First-principles data

Formula, Symmetry, System, Theory, Result
K2WO3S, C2/m, -, HSE, lattice constant a 13.05 Å; lattice constant b 6.236 Å; lattice constant c 7.797 Å
CsAgTeCl6, P312, "(11-20) surface, 6.9 Å film", HSE, calculated smallest direct gap 3.347 eV